CuGaLa (P-6m2, hexagonal) by r²SCAN => lightness (L*) 75, color coordinate a* 4, CIELAB b* (+ yellow, − blue) -1, chroma C* 4